Relaxed structures from a DFT study of SiH3(NMe2) adsorbed on bare TaC(100)

They can include metastable forms and reference structures, such as a clean host or a free molecule. Learned potentials proposed many of the starting structures, and made any amorphous part.

A slab (C54H9NSiTa52), relaxed in r2SCAN+rVV10 with the first 52 atoms held:
117
Lattice="11.3545 0 0 0 11.3545 0 0 0 28" pbc="T T F"
C 0 0 5
Ta 2.184 0.437 5
C 4.367 0.873 5
Ta 6.551 1.31 5
C 8.734 1.747 5
Ta 10.918 2.184 5
C 1.747 2.62 5
Ta 3.93 3.057 5
C 6.114 3.494 5
Ta 8.298 3.93 5
C 10.481 4.367 5
Ta 1.31 4.804 5
C 3.494 5.241 5
Ta 5.677 5.677 5
C 7.861 6.114 5
Ta 10.044 6.551 5
C 0.873 6.987 5
Ta 3.057 7.424 5
C 5.241 7.861 5
Ta 7.424 8.298 5
C 9.608 8.734 5
Ta 0.437 9.171 5
C 2.62 9.608 5
Ta 4.804 10.044 5
C 6.987 10.481 5
Ta 9.171 10.918 5
Ta 0 0 7.227
C 2.184 0.437 7.227
Ta 4.367 0.873 7.227
C 6.551 1.31 7.227
Ta 8.734 1.747 7.227
C 10.918 2.184 7.227
Ta 1.747 2.62 7.227
C 3.93 3.057 7.227
Ta 6.114 3.494 7.227
C 8.298 3.93 7.227
Ta 10.481 4.367 7.227
C 1.31 4.804 7.227
Ta 3.494 5.241 7.227
C 5.677 5.677 7.227
Ta 7.861 6.114 7.227
C 10.044 6.551 7.227
Ta 0.873 6.987 7.227
C 3.057 7.424 7.227
Ta 5.241 7.861 7.227
C 7.424 8.298 7.227
Ta 9.608 8.734 7.227
C 0.437 9.171 7.227
Ta 2.62 9.608 7.227
C 4.804 10.044 7.227
Ta 6.987 10.481 7.227
C 9.171 10.918 7.227
Ta 2.158 0.392 9.43
Ta 6.558 1.317 9.38
Ta 10.921 2.169 9.403
Ta 3.939 3.055 9.379
Ta 8.294 3.925 9.384
Ta 1.302 4.83 9.398
Ta 5.674 5.668 9.377
Ta 10.076 6.559 9.412
Ta 3.018 7.448 9.428
Ta 7.422 8.298 9.384
C 2.617 9.604 9.447
Ta 4.774 10.04 9.408
Ta 9.212 10.931 9.409
C 4.363 0.874 9.47
C 8.737 1.747 9.476
C 1.751 2.619 9.471
C 6.114 3.493 9.471
C 10.481 4.364 9.471
C 3.489 5.245 9.474
C 7.865 6.114 9.47
C 0.869 6.996 9.46
C 5.236 7.855 9.468
C 9.603 8.737 9.464
Ta 0.451 9.173 9.472
C 6.988 10.483 9.468
C 0.006 11.349 9.46
Ta 4.378 0.901 11.531
Ta 8.714 1.749 11.542
Ta 1.762 2.644 11.531
Ta 6.114 3.497 11.534
Ta 10.469 4.346 11.537
Ta 3.51 5.235 11.535
Ta 7.858 6.092 11.531
Ta 5.267 7.84 11.53
Ta 9.496 8.72 11.526
Ta 6.964 10.493 11.53
Ta 11.346 0.082 11.625
Ta 0.876 6.908 11.623
Ta 2.737 9.625 11.609
C 2.198 0.445 11.69
C 6.558 1.315 11.715
C 10.918 2.191 11.749
C 3.934 3.053 11.718
C 8.296 3.934 11.719
C 1.312 4.798 11.745
C 5.673 5.674 11.718
C 10.026 6.555 11.72
C 3.066 7.415 11.69
C 7.41 8.293 11.725
C 0.41 9.166 11.665
C 9.162 10.915 11.717
C 4.821 10.049 11.756
H 0.847 7.509 13.506
Si 0.55 9.192 13.486
H 0.182 10.864 13.506
N 2.257 9.535 13.988
H 2.005 0.273 14.244
H 2.835 7.507 14.239
H 10.808 8.977 14.477
C 2.984 8.471 14.714
H 4.052 8.707 14.706
C 2.513 10.796 14.719
H 3.589 10.988 14.715
H 2.648 8.422 15.756
H 2.18 10.709 15.76

A slab (C54H9NSiTa52), relaxed in r2SCAN+rVV10 with the first 52 atoms held:
117
Lattice="11.3545 0 0 0 11.3545 0 0 0 28" pbc="T T F"
C 0 0 5
Ta 2.184 0.437 5
C 4.367 0.873 5
Ta 6.551 1.31 5
C 8.734 1.747 5
Ta 10.918 2.184 5
C 1.747 2.62 5
Ta 3.93 3.057 5
C 6.114 3.494 5
Ta 8.298 3.93 5
C 10.481 4.367 5
Ta 1.31 4.804 5
C 3.494 5.241 5
Ta 5.677 5.677 5
C 7.861 6.114 5
Ta 10.044 6.551 5
C 0.873 6.987 5
Ta 3.057 7.424 5
C 5.241 7.861 5
Ta 7.424 8.298 5
C 9.608 8.734 5
Ta 0.437 9.171 5
C 2.62 9.608 5
Ta 4.804 10.044 5
C 6.987 10.481 5
Ta 9.171 10.918 5
Ta 0 0 7.227
C 2.184 0.437 7.227
Ta 4.367 0.873 7.227
C 6.551 1.31 7.227
Ta 8.734 1.747 7.227
C 10.918 2.184 7.227
Ta 1.747 2.62 7.227
C 3.93 3.057 7.227
Ta 6.114 3.494 7.227
C 8.298 3.93 7.227
Ta 10.481 4.367 7.227
C 1.31 4.804 7.227
Ta 3.494 5.241 7.227
C 5.677 5.677 7.227
Ta 7.861 6.114 7.227
C 10.044 6.551 7.227
Ta 0.873 6.987 7.227
C 3.057 7.424 7.227
Ta 5.241 7.861 7.227
C 7.424 8.298 7.227
Ta 9.608 8.734 7.227
C 0.437 9.171 7.227
Ta 2.62 9.608 7.227
C 4.804 10.044 7.227
Ta 6.987 10.481 7.227
C 9.171 10.918 7.227
C 11.352 0.003 9.431
Ta 2.147 0.464 9.447
Ta 6.549 1.309 9.379
Ta 10.957 2.164 9.428
Ta 3.899 3.05 9.409
Ta 8.298 3.934 9.385
Ta 1.319 4.764 9.405
Ta 5.681 5.679 9.385
Ta 10.043 6.56 9.385
Ta 3.059 7.418 9.385
Ta 7.423 8.298 9.387
Ta 0.429 9.205 9.403
Ta 4.806 10.041 9.383
Ta 9.196 10.921 9.413
C 4.363 0.869 9.473
C 8.74 1.751 9.476
C 1.748 2.618 9.453
C 6.108 3.49 9.474
C 10.482 4.366 9.469
C 3.494 5.24 9.478
C 7.863 6.114 9.474
C 0.874 6.987 9.476
C 5.24 7.861 9.474
C 9.609 8.736 9.477
C 2.619 9.61 9.472
C 6.993 10.485 9.474
Ta 4.38 0.862 11.534
Ta 8.721 1.755 11.535
Ta 6.111 3.495 11.535
Ta 10.471 4.378 11.529
Ta 3.5 5.252 11.539
Ta 7.857 6.111 11.536
Ta 0.873 6.989 11.535
Ta 5.248 7.863 11.536
Ta 9.604 8.725 11.541
Ta 2.633 9.587 11.532
Ta 6.996 10.481 11.539
Ta 1.751 2.63 11.632
Ta 0.001 11.352 11.575
C 2.195 0.431 11.724
C 6.55 1.31 11.72
C 10.905 2.192 11.693
C 3.941 3.058 11.71
C 8.298 3.933 11.719
C 1.31 4.811 11.723
C 5.679 5.676 11.721
C 10.044 6.552 11.718
C 3.06 7.422 11.717
C 7.424 8.298 11.72
C 0.442 9.163 11.723
C 4.805 10.04 11.719
C 9.161 10.918 11.722
H 11.319 0.13 13.631
N 1.598 2.407 14.047
H 10.933 3.031 14.226
H 3.679 2.088 14.345
Si 1.177 0.692 14.359
H 0.787 4.326 14.373
H 2.358 11.167 14.416
C 0.556 3.291 14.634
H 3.135 3.749 14.582
C 2.873 2.702 14.748
H 0.594 0.733 15.736
H 0.528 3.187 15.724
H 2.777 2.527 15.827

A slab (C54H9NSiTa52), relaxed in rev-vdW-DF2 with the first 52 atoms held:
117
Lattice="11.3795 0 0 0 11.3795 0 0 0 28.0616" pbc="T T F"
C 0 0 5.011
Ta 2.189 0.438 5.011
C 4.377 0.875 5.011
Ta 6.565 1.313 5.011
C 8.753 1.751 5.011
Ta 10.942 2.189 5.011
C 1.751 2.626 5.011
Ta 3.939 3.064 5.011
C 6.128 3.502 5.011
Ta 8.316 3.939 5.011
C 10.504 4.377 5.011
Ta 1.313 4.815 5.011
C 3.502 5.253 5.011
Ta 5.69 5.69 5.011
C 7.878 6.128 5.011
Ta 10.066 6.565 5.011
C 0.875 7.002 5.011
Ta 3.064 7.44 5.011
C 5.253 7.878 5.011
Ta 7.44 8.316 5.011
C 9.629 8.753 5.011
Ta 0.438 9.191 5.011
C 2.626 9.629 5.011
Ta 4.815 10.066 5.011
C 7.002 10.504 5.011
Ta 9.191 10.942 5.011
Ta 0 0 7.243
C 2.189 0.438 7.243
Ta 4.377 0.875 7.243
C 6.565 1.313 7.243
Ta 8.753 1.751 7.243
C 10.942 2.189 7.243
Ta 1.751 2.626 7.243
C 3.939 3.064 7.243
Ta 6.128 3.502 7.243
C 8.316 3.939 7.243
Ta 10.504 4.377 7.243
C 1.313 4.815 7.243
Ta 3.502 5.253 7.243
C 5.69 5.69 7.243
Ta 7.878 6.128 7.243
C 10.066 6.565 7.243
Ta 0.875 7.002 7.243
C 3.064 7.44 7.243
Ta 5.253 7.878 7.243
C 7.44 8.316 7.243
Ta 9.629 8.753 7.243
C 0.438 9.191 7.243
Ta 2.626 9.629 7.243
C 4.815 10.066 7.243
Ta 7.002 10.504 7.243
C 9.191 10.942 7.243
Ta 2.16 0.431 9.431
Ta 6.568 1.321 9.403
Ta 10.949 2.164 9.421
Ta 3.942 3.068 9.409
Ta 8.309 3.94 9.404
Ta 1.31 4.83 9.425
Ta 5.684 5.685 9.405
Ta 10.089 6.605 9.449
Ta 3.028 7.428 9.43
Ta 7.467 8.321 9.428
Ta 4.817 10.066 9.407
Ta 9.227 10.921 9.448
C 4.373 0.875 9.491
C 8.757 1.747 9.495
C 1.751 2.63 9.493
C 6.127 3.502 9.492
C 10.501 4.378 9.493
C 3.499 5.251 9.497
C 7.882 6.127 9.491
C 0.871 7.007 9.476
C 5.251 7.877 9.491
C 9.63 8.757 9.467
Ta 0.425 9.189 9.49
C 2.631 9.626 9.484
C 7.008 10.509 9.49
C 0.004 11.372 9.476
Ta 11.376 0.073 11.646
Ta 4.381 0.895 11.561
Ta 8.738 1.758 11.565
Ta 1.762 2.644 11.566
Ta 6.127 3.499 11.564
Ta 10.49 4.357 11.562
Ta 3.52 5.249 11.571
Ta 7.866 6.102 11.56
Ta 0.886 6.928 11.647
Ta 5.272 7.868 11.56
Ta 9.522 8.737 11.634
Ta 2.731 9.644 11.553
Ta 6.98 10.524 11.559
C 2.206 0.435 11.743
C 6.569 1.316 11.742
C 3.941 3.061 11.742
C 8.312 3.943 11.741
C 5.684 5.686 11.74
C 10.053 6.556 11.717
C 3.072 7.443 11.742
C 0.464 9.196 11.693
C 4.828 10.07 11.747
C 9.182 10.951 11.716
C 10.941 2.194 11.766
C 1.313 4.807 11.769
C 7.425 8.312 11.774
H 0.696 7.488 13.539
Si 0.331 9.169 13.527
H 0.028 10.862 13.539
N 9.989 8.829 14.022
H 10.239 6.724 14.267
H 9.423 10.87 14.271
H 1.421 9.384 14.537
H 8.649 7.371 14.759
C 9.734 7.563 14.754
H 8.192 9.67 14.752
C 9.27 9.901 14.753
H 10.079 7.646 15.8
H 9.614 9.95 15.802

A slab (C54H9NSiTa52), relaxed in vdW-DF2 with the first 52 atoms held:
117
Lattice="11.6168 0 0 0 11.6168 0 0 0 28.6468" pbc="T T F"
C 0 0 5.116
Ta 2.235 0.447 5.116
C 4.468 0.893 5.116
Ta 6.702 1.34 5.116
C 8.936 1.787 5.116
Ta 11.17 2.235 5.116
C 1.787 2.68 5.116
Ta 4.021 3.128 5.116
C 6.255 3.575 5.116
Ta 8.49 4.021 5.116
C 10.723 4.468 5.116
Ta 1.34 4.915 5.116
C 3.575 5.362 5.116
Ta 5.808 5.808 5.116
C 8.043 6.255 5.116
Ta 10.276 6.702 5.116
C 0.893 7.148 5.116
Ta 3.128 7.596 5.116
C 5.362 8.043 5.116
Ta 7.596 8.49 5.116
C 9.83 8.936 5.116
Ta 0.447 9.383 5.116
C 2.68 9.83 5.116
Ta 4.915 10.276 5.116
C 7.148 10.723 5.116
Ta 9.383 11.17 5.116
Ta 0 0 7.394
C 2.235 0.447 7.394
Ta 4.468 0.893 7.394
C 6.702 1.34 7.394
Ta 8.936 1.787 7.394
C 11.17 2.235 7.394
Ta 1.787 2.68 7.394
C 4.021 3.128 7.394
Ta 6.255 3.575 7.394
C 8.49 4.021 7.394
Ta 10.723 4.468 7.394
C 1.34 4.915 7.394
Ta 3.575 5.362 7.394
C 5.808 5.808 7.394
Ta 8.043 6.255 7.394
C 10.276 6.702 7.394
Ta 0.893 7.148 7.394
C 3.128 7.596 7.394
Ta 5.362 8.043 7.394
C 7.596 8.49 7.394
Ta 9.83 8.936 7.394
C 0.447 9.383 7.394
Ta 2.68 9.83 7.394
C 4.915 10.276 7.394
Ta 7.148 10.723 7.394
C 9.383 11.17 7.394
Ta 2.191 0.437 9.622
Ta 6.704 1.354 9.581
Ta 11.18 2.205 9.6
Ta 4.03 3.135 9.589
Ta 8.477 4.019 9.583
Ta 1.336 4.933 9.604
Ta 5.803 5.8 9.584
Ta 10.311 6.758 9.65
Ta 3.075 7.578 9.621
Ta 7.625 8.495 9.61
Ta 4.919 10.275 9.588
Ta 9.434 11.141 9.649
C 4.462 0.895 9.706
C 8.94 1.782 9.711
C 1.79 2.687 9.71
C 6.255 3.575 9.709
C 10.717 4.467 9.707
C 3.573 5.361 9.716
C 8.047 6.253 9.705
C 0.888 7.154 9.693
C 5.362 8.039 9.703
C 9.831 8.94 9.683
Ta 0.432 9.381 9.72
C 2.689 9.826 9.696
C 7.152 10.731 9.703
C 0.005 11.608 9.694
Ta 4.466 0.925 11.803
Ta 8.911 1.792 11.808
Ta 1.808 2.714 11.81
Ta 6.255 3.567 11.811
Ta 10.699 4.436 11.802
Ta 3.609 5.359 11.817
Ta 8.029 6.209 11.8
Ta 5.393 8.023 11.801
Ta 2.822 9.844 11.792
Ta 7.109 10.759 11.801
Ta 0.006 0.113 11.905
Ta 0.911 7.035 11.906
Ta 9.673 8.916 11.885
C 2.256 0.445 11.983
C 6.706 1.344 11.986
C 11.169 2.241 12.018
C 4.024 3.125 11.986
C 8.485 4.024 11.985
C 1.342 4.906 12.021
C 5.803 5.803 11.984
C 10.259 6.692 11.954
C 3.14 7.598 11.98
C 7.574 8.484 12.023
C 0.484 9.389 11.957
C 4.934 10.282 11.993
C 9.371 11.179 11.954
H 0.712 7.67 13.79
Si 0.338 9.359 13.792
H 0.046 11.064 13.791
N 10.229 9.02 14.328
H 10.467 6.904 14.597
H 9.649 11.067 14.604
H 1.403 9.567 14.81
H 8.911 7.56 15.135
C 9.988 7.742 15.089
H 8.461 9.869 15.143
C 9.526 10.109 15.094
H 10.371 7.831 16.112
H 9.918 10.169 16.116
